Calculated properties

1. reaction RhCp(CO)2(g) + 5/2 N2H4(g) → Rh(s) + 5 HCN(g) + 2 CO(g) + 5 H2(g): CCSD(T) with measured sublimation enthalpies reaction enthalpy at 298 K 3.60 eV